First-principles data

CaAgI<sub>2</sub>Br (C2, no. 5) was studied in PBEsol, where its softest optical mode frequency at q = 0 (negative if unstable) equals 15.96 cm^-1, its average high-frequency dielectric constant equals 4.853 and its long-wavelength refractive index n<sub>∞</sub> averaged over polarisation directions equals 2.203. Sn<sub>2</sub>S<sub>2</sub>SeTe (P3m1, no. 156) (uniaxially strained by -1% along [1-100]) was studied in rVV10, where its density of states within about 0.2 eV of the Fermi energy equals 0.275 states/eV per atom, its strain energy E<sub>s</sub> equals 0.452 meV atom⁻¹ and its axial stress under uniaxial loading (tensile positive) equals -0.572 GPa. Within r2SCAN+rVV10, La4Pt2Cu3Ag3 (Fmm2) is found to have a calculated energy band gap of 0.00 eV. Within r2SCAN, Na<sub>7</sub>BiO<sub>6</sub> (R3, no. 146) (remark: without LO-TO splitting) is found to have an ω<sub>max</sub>(Γ) of 542 cm^-1.